Simulation summary

[DFT-PBEsol] hexagonal As2CoMo (P63/mmc), (10-10) facet, film 5.9 angstroms in thickness: specific surface energy = 1.81 J/m2
[SevenNet-l3i5 (machine-learned potential)] monoclinic C4Ge2Si5Sn (Pm), neutral vacant Si site (site 3 of 5), relative to the pure elements, supercell of 24 atoms: E_form = -0.20 eV
[SevenNet-0 (machine-learned potential)] Li2PbGeSe4 (I-42m), neutral Ge-on-Li antisite, 32-atom cell, from the pure elements: E_form = 2.03 eV
[SCAN+rVV10] tetragonal Sb2Sc2YZr (I4mm) (remark: doubtful: it includes the strain energy of another functional's geometry): formation energy = -0.82 eV per atom
[DFT-HSE06] orthorhombic CdHg2SeTe2 (Imm2), (100) facet, film 11.3 angstroms in thickness: calculated minimum direct band gap = 1.166 eV
[AM05] rhombohedral H4In4KRb3Sb4 (R3m) (remark: doubtful: it includes the strain energy of another functional's geometry): enthalpy of mixing ΔH_mix from the R3m end members KInSbH and RbInSbH = 0.254 meV per atom
[DFT-PBEsol] LiCaAs (Pnma): calculated band-gap energy = 1.05 eV
[DFT-r2SCAN] FePt3Ga (C2/c), (010) surface, 21.7 Å film: avg. NN distance rNN = 2.600 Å, vertical distance between the film's topmost and bottommost nuclei = 20.42 Å, shortest nearest-neighbor distance = 2.544 Å